crystal & space group & case & theory & result & experiment \\
\hline
MnCoTe & F-43m & +3% uniaxial strain along [111], other dimensions held & DFT-r2SCAN & DOS near E$_{F}$ (about ±0.2 eV) 0.464 states/eV per atom; ⟨v$_{F}$⟩ 4.316 10⁵ m/s; near-E$_{F}$ spin polarization 94.49 %; max. atomic spin moment m$_{s}$ 3.916 μB; strain energy E$_{s}$ 8.136 meV/atom; uniaxial stress σ (positive in tension) 4.989 GPa & - \\
orthorhombic Ni$_{5}$Ge & #65 & - & DFT-HSE06 & DOS near E$_{F}$ (about ±0.2 eV) 0.259 states/eV per atom; near-E$_{F}$ spin polarization 7.13 %; max. atomic spin moment m$_{s}$ 0.876 μB & - \\
tetragonal Zn$_{2}$Pt$_{2}$La & #123 & - & DFT-PBEsol & DOS near E$_{F}$ (about ±0.2 eV) 0.472 states/eV per atom; Drude plasma energy ħω_p averaged over directions 5.151 eV; in-plane Drude plasma frequency 5.739 eV; ω$_{p}$ ∥ c 3.707 eV; ρ$_{0λ}$ averaged over transport directions 12.36 10⁻¹⁶ Ω m²; product of resistivity and electron mean free path in the ab plane 10.10 10⁻¹⁶ Ω m² & - \\
cubic Cu$_{4}$ZrLi & #216 & shear strain of +4.5% between the [110] and [001] directions & DFT-PBEsol & DOS near E$_{F}$ (about ±0.2 eV) 0.585 states/eV per atom; strain energy E$_{s}$ 5.732 meV/atom; shear stress τ 3.030 GPa & - \\
HfTaNi4Si4 & Cmmm & - & DFT-r2SCAN & DOS near E$_{F}$ (about ±0.2 eV) 0.519 states/eV per atom & - \\
tetragonal GaAl$_{2}$EuSi & #107 & - & DFT-HSE06 & DOS near E$_{F}$ (about ±0.2 eV) 0.412 states/eV per atom; near-E$_{F}$ spin polarization 0.22 %; modulus of rigidity (Hill average) 16.51 GPa; modulus of elasticity (Hill average) 45.56 GPa; c$_{11}$ 65.80 GPa; c$_{12}$ 59.20 GPa & - \\
cubic Au$_{5}$Y & #216 & - & DFT (LDA) & DOS near E$_{F}$ (about ±0.2 eV) 0.498 states/eV per atom & - \\
BaMoRuAs2 & I-4m2 & - & DFT-PBEsol & DOS near E$_{F}$ (about ±0.2 eV) 0.932 states/eV per atom; modulus of rigidity (Hill average) 22.89 GPa; modulus of elasticity (Hill average) 62.97 GPa; c$_{11}$ 123.4 GPa; c$_{12}$ 77.74 GPa; c$_{13}$ 69.07 GPa & - \\
tetragonal PbZnAg$_{2}$S$_{4}$ & #121 & at 3 GPa & DFT-r2SCAN & DOS near E$_{F}$ (about ±0.2 eV) 0.079 states/eV per atom & - \\
orthorhombic RuFeSi$_{8}$ & #65 & - & BEEF-vdW & DOS near E$_{F}$ (about ±0.2 eV) 0.365 states/eV per atom & - \\
hexagonal In$_{2}$N & #186 & - & DFT-PBEsol & DOS near E$_{F}$ (about ±0.2 eV) 0.233 states/eV per atom & - \\
tetragonal AlZn$_{3}$La & #107 & - & WC & DOS near E$_{F}$ (about ±0.2 eV) 0.442 states/eV per atom & - \\
BaRh2Cu3 & P6/mmm & on the lattice of BaRh2Zn3 & DFT-r2SCAN & DOS near E$_{F}$ (about ±0.2 eV) 0.927 states/eV per atom & - \\
trigonal ordered Sn$_{0.5}$Ge$_{1.5}$C & #156 & at 2.5 GPa & rSCAN & DOS near E$_{F}$ (about ±0.2 eV) 0.122 states/eV per atom & - \\
orthorhombic PtCuMoTa & #47 & - & DFT-PBEsol & DOS near E$_{F}$ (about ±0.2 eV) 0.932 states/eV per atom; ⟨v$_{F}$⟩ 3.802 10⁵ m/s; modulus of rigidity (Hill average) 86.22 GPa; modulus of elasticity (Hill average) 231.5 GPa; Drude plasma energy ħω_p averaged over directions 5.709 eV; ρ$_{0λ}$ averaged over transport directions 7.313 10⁻¹⁶ Ω m² & - \\
orthorhombic Co$_{2}$WTa$_{3}$ & #42 & - & DFT-HSE06 & DOS near E$_{F}$ (about ±0.2 eV) 0.600 states/eV per atom & - \\
hexagonal Mn$_{3}$Ge & - & uniaxial strain ∥ [0001]: -0.75% & DFT-r2SCAN & DOS near E$_{F}$ (about ±0.2 eV) 0.715 states/eV per atom; near-E$_{F}$ spin polarization -24.45 %; max. atomic spin moment m$_{s}$ 3.549 μB; strain energy E$_{s}$ 0.404 meV/atom; uniaxial stress σ (positive in tension) -1.324 GPa & unstrained Mn3Ge (D0_19, P63/mmc): ordered moment = 2.4 μB (for Mn, 77 K, composition Mn3.4Ge) \\
orthorhombic PdV$_{5}$ & #65 & uniaxial strain ∥ [001]: -2.25% & WC & DOS near E$_{F}$ (about ±0.2 eV) 0.892 states/eV per atom & - \\
MgYPt2 & Fm-3m & - & SCAN & DOS near E$_{F}$ (about ±0.2 eV) 0.463 states/eV per atom; ⟨v$_{F}$⟩ 8.310 10⁵ m/s & - \\
monoclinic ordered CaHf$_{0.5}$Zr$_{0.5}$As$_{2}$ & #10 & - & vdW-DF2 & DOS near E$_{F}$ (about ±0.2 eV) 0.128 states/eV per atom & - \\
monoclinic NiV$_{5}$ & #10 & - & DFT-HSE06 & DOS near E$_{F}$ (about ±0.2 eV) 0.805 states/eV per atom & - \\
B1 hafnium monocarbide & - & under uniaxial strain of +1.5% in the [110] direction, other dimensions fixed & rVV10 & DOS near E$_{F}$ (about ±0.2 eV) 0.143 states/eV per atom; Drude plasma energy ħω_p averaged over directions 3.498 eV; ρ$_{0λ}$ averaged over transport directions 27.61 10⁻¹⁶ Ω m²; strain energy E$_{s}$ 3.975 meV/atom; uniaxial stress σ (positive in tension) 6.707 GPa & - \\
La2PdCuZn4 & Amm2 & - & vdW-DF2 & DOS near E$_{F}$ (about ±0.2 eV) 0.613 states/eV per atom & - \\
orthorhombic AuInAg & #46 & - & DFT-PBEsol & DOS near E$_{F}$ (about ±0.2 eV) 0.270 states/eV per atom; Drude plasma energy ħω_p averaged over directions 6.466 eV; ρ$_{0λ}$ averaged over transport directions 12.62 10⁻¹⁶ Ω m² & - \\